UCuBa$_{2}$O$_{6}$ [I4/mmm] by r²SCAN -> atomic volume 14.9 Å³ per atom